Simulation summary

At the r2SCAN+rVV10 shifted to the HSE06 gap level, NpHgTl2Br8 (P2/m) shows a refractive index in the long-wavelength limit of 1.99, a high-frequency dielectric constant of 3.97, an index of refraction at 589 nm of 2.08, a zero-frequency electronic birefringence Δn(0) of 0.123, an optical birefringence at 589 nm of 0.152 and a threshold energy for direct absorption of 1 per micrometer of 2.66 eV.

According to r2SCAN+rVV10 shifted to the HSE06 gap, ordered Sr0.5Ca0.5Se (P63/mmc) has a refractive index in the long-wavelength limit of 2.22, a high-frequency dielectric constant of 4.93, an index of refraction at 589 nm of 2.33, a zero-frequency electronic birefringence Δn(0) of 0.050, an optical birefringence at 589 nm of 0.070 and an Abbe number of 15.

According to r2SCAN+U shifted to the HSE06 gap, MgCoF5 (C2/c) has a refractive index in the long-wavelength limit of 1.52, a high-frequency dielectric constant of 2.32, an index of refraction at 589 nm of 1.55, a zero-frequency electronic birefringence Δn(0) of 0.119, an optical birefringence at 589 nm of 0.138 and an Abbe number of 30.

At the r2SCAN+rVV10 shifted to the HSE06 gap level, C14H18Fe (P-1) shows a refractive index in the long-wavelength limit of 1.81, a high-frequency dielectric constant of 3.28, an index of refraction at 589 nm of 1.86, a zero-frequency electronic birefringence Δn(0) of 0.100, an optical birefringence at 589 nm of 0.136 and a threshold energy for direct absorption of 1 per micrometer of 2.87 eV.

According to r2SCAN+rVV10 shifted to the HSE06 gap, Y5FrS8 (C2/m) has a refractive index in the long-wavelength limit of 2.27, a high-frequency dielectric constant of 5.13, an index of refraction at 589 nm of 2.38, a zero-frequency electronic birefringence Δn(0) of 0.086, an optical birefringence at 589 nm of 0.106 and an Abbe number of 14.

According to r2SCAN shifted to the HSE06 gap, Cr2FeSeS3 (Imm2) has a refractive index in the long-wavelength limit of 3.12, a high-frequency dielectric constant of 9.75, an index of refraction at 589 nm of 3.33, a zero-frequency electronic birefringence Δn(0) of 0.074, an optical birefringence at 589 nm of 0.241 and a threshold energy for direct absorption of 1 per micrometer of 1.82 eV.

At the r2SCAN+rVV10 shifted to the HSE06 gap level, NO2AsF6 (C2/m) shows a refractive index in the long-wavelength limit of 1.50, a high-frequency dielectric constant of 2.26, an index of refraction at 589 nm of 1.51, a zero-frequency electronic birefringence Δn(0) of 0.270, an optical birefringence at 589 nm of 0.283 and an Abbe number of 65.

According to r2SCAN+U shifted to the HSE06 gap, CrZnO3 (C2/c) has a refractive index in the long-wavelength limit of 2.41, a high-frequency dielectric constant of 5.83, an index of refraction at 589 nm of 3.31, a zero-frequency electronic birefringence Δn(0) of 0.386, an optical birefringence at 589 nm of 1.319 and a threshold energy for direct absorption of 1 per micrometer of 1.79 eV.

According to r2SCAN+rVV10 shifted to the HSE06 gap, RbBCl4 (P-421c) has a refractive index in the long-wavelength limit of 1.61, a high-frequency dielectric constant of 2.60, an index of refraction at 589 nm of 1.63, a zero-frequency electronic birefringence Δn(0) of 0.003, an optical birefringence at 589 nm of 0.003 and an Abbe number of 58.

According to r2SCAN+rVV10 shifted to the HSE06 gap, GeSbCl (P2/m) has a refractive index in the long-wavelength limit of 2.83, a high-frequency dielectric constant of 8.01, an index of refraction at 589 nm of 3.50, a zero-frequency electronic birefringence Δn(0) of 0.640, an optical birefringence at 589 nm of 1.430 and a threshold energy for direct absorption of 1 per micrometer of 1.47 eV.

At the r2SCAN shifted to the HSE06 gap level, CaAlO(BO3) (Ccc2) shows a refractive index in the long-wavelength limit of 1.58, a high-frequency dielectric constant of 2.49, an index of refraction at 589 nm of 1.59, a zero-frequency electronic birefringence Δn(0) of 0.031, an optical birefringence at 589 nm of 0.032 and an Abbe number of 68.

At the r2SCAN+U+rVV10 shifted to the HSE06 gap level, MnHg2Cs3Cl9 (R-3m) shows a refractive index in the long-wavelength limit of 1.86, a high-frequency dielectric constant of 3.46, an index of refraction at 589 nm of 1.93, a zero-frequency electronic birefringence Δn(0) of 0.008, an optical birefringence at 589 nm of 0.016 and a threshold energy for direct absorption of 1 per micrometer of 2.62 eV.

According to r2SCAN+U shifted to the HSE06 gap, Ni2Ag5F12 (C2/m) has a refractive index in the long-wavelength limit of 2.26, a high-frequency dielectric constant of 5.09, an index of refraction at 589 nm of 1.79, a zero-frequency electronic birefringence Δn(0) of 0.627, an optical birefringence at 589 nm of 0.827 and a threshold energy for direct absorption of 1 per micrometer of 1.51 eV.

At the r2SCAN shifted to the HSE06 gap level, Ta2Co2InSb (I-42d) shows a refractive index in the long-wavelength limit of 4.41, a high-frequency dielectric constant of 19.4, an index of refraction at 589 nm of 6.04, a zero-frequency electronic birefringence Δn(0) of 0.003, an optical birefringence at 589 nm of 0.047 and a threshold energy for direct absorption of 1 per micrometer of 1.47 eV.

At the r2SCAN+rVV10 shifted to the HSE06 gap level, CuC4N2H4Cl2 (C2/m) shows a refractive index in the long-wavelength limit of 1.89, a high-frequency dielectric constant of 3.59, an index of refraction at 589 nm of 1.95, a zero-frequency electronic birefringence Δn(0) of 0.226, an optical birefringence at 589 nm of 0.254 and an Abbe number of 19.

According to r2SCAN+rVV10 shifted to the HSE06 gap, C3H5N5 (P21/c) has a refractive index in the long-wavelength limit of 1.71, a high-frequency dielectric constant of 2.91, an index of refraction at 589 nm of 1.73, a zero-frequency electronic birefringence Δn(0) of 0.243, an optical birefringence at 589 nm of 0.262 and an Abbe number of 41.

According to r2SCAN+U+rVV10 shifted to the HSE06 gap, CrMnI4 (C2/m) has a refractive index in the long-wavelength limit of 2.20, a high-frequency dielectric constant of 4.82, an index of refraction at 589 nm of 2.30, a zero-frequency electronic birefringence Δn(0) of 0.106, an optical birefringence at 589 nm of 0.355 and a threshold energy for direct absorption of 1 per micrometer of 1.83 eV.

According to r2SCAN+rVV10 shifted to the HSE06 gap, Ag2SHCl (P4mm) has a refractive index in the long-wavelength limit of 2.18, a high-frequency dielectric constant of 4.76, an index of refraction at 589 nm of 2.26, a zero-frequency electronic birefringence Δn(0) of 0.131, an optical birefringence at 589 nm of 0.152 and a threshold energy for direct absorption of 1 per micrometer of 3.90 eV.

According to r2SCAN shifted to the HSE06 gap, TaSr2Na3O6 (C2/m) has a refractive index in the long-wavelength limit of 1.81, a high-frequency dielectric constant of 3.28, an index of refraction at 589 nm of 1.84, a zero-frequency electronic birefringence Δn(0) of 0.051, an optical birefringence at 589 nm of 0.054 and an Abbe number of 35.

According to r2SCAN shifted to the HSE06 gap, KEu(SO4)2·H2O (P21/c) has a refractive index in the long-wavelength limit of 1.64, a high-frequency dielectric constant of 2.68, an index of refraction at 589 nm of 1.69, a zero-frequency electronic birefringence Δn(0) of 0.055, an optical birefringence at 589 nm of 0.074 and an Abbe number of 9.6.

At the r2SCAN shifted to the HSE06 gap level, Rh2BaGe4S6 (Pbca) shows a refractive index in the long-wavelength limit of 3.13, a high-frequency dielectric constant of 9.83, an index of refraction at 589 nm of 3.89, a zero-frequency electronic birefringence Δn(0) of 0.137, an optical birefringence at 589 nm of 0.526 and a threshold energy for direct absorption of 1 per micrometer of 2.06 eV.

At the r2SCAN+rVV10 shifted to the HSE06 gap level, SnSrCs2Br6 (P4/mmm) shows a refractive index in the long-wavelength limit of 2.00, a high-frequency dielectric constant of 3.99, an index of refraction at 589 nm of 2.11, a zero-frequency electronic birefringence Δn(0) of 0.203, an optical birefringence at 589 nm of 0.275 and a threshold energy for direct absorption of 1 per micrometer of 1.74 eV.

At the r2SCAN+rVV10 shifted to the HSE06 gap level, PuBiCl6 (R-3) shows a refractive index in the long-wavelength limit of 1.88, a high-frequency dielectric constant of 3.53, an index of refraction at 589 nm of 1.92, a zero-frequency electronic birefringence Δn(0) of 0.013, an optical birefringence at 589 nm of 0.016 and an Abbe number of 33.

At the r2SCAN+rVV10 shifted to the HSE06 gap level, SnCa5Br12 (C2/m) shows a refractive index in the long-wavelength limit of 1.88, a high-frequency dielectric constant of 3.52, an index of refraction at 589 nm of 1.93, a zero-frequency electronic birefringence Δn(0) of 0.051, an optical birefringence at 589 nm of 0.056 and an Abbe number of 22.